Task: estimate the r2SCAN+rVV10 result for Bi2Au2Ba (space group P2_1/m).
Answer: mean net atomic charge of Ba from Bader analysis 1.34 e, mean net atomic charge of Au from Bader analysis -0.75 e and mean net atomic charge of Bi from Bader analysis 0.08 e